Computed values

| Formula | System | Method | Remark | E$_c$ − ε(1+/1-) [eV] |
|---|---|---|---|---|
| F on O's site in amorphous InGaZnO4 of low density (4.75 g/cm³) | at an O site originally bonded to Ga at 1.88 Å, Zn at 2.01 Å, In at 2.26 Å, In at 2.45 Å | DD-PBE0 | a learned potential made the glass; not checked against measurements; one site in one model | 0.50 |